We ran r²SCAN on Y2AgAl8 (space group No. 123) and found that its unscreened plasma energy of free electrons is 4.79 eV, its least unscreened plasma energy over polarisations is 3.28 eV, its lowest plasmon is 14.57 eV, its sunlight absorbed by an opaque piece is 38 %, its daylight through a 10 nm film is 14 % and its width of hyperbolic range is 0.00 eV.